Formula	Symmetry	Theory	Calculated Eg [eV]	observed
rutile IrO2	-	DFT-PBEsol	0.00	band gap = 0 eV (rutile, metallic, no gap)
In2Ta2O5	P21/c	DFT-r2SCAN	0.00	-
RaTe3	P42/ncm, #138	DFT-HSE06	1.21	-
NiMgSi2O6	P21/c, #14	r2SCAN+U	4.67	-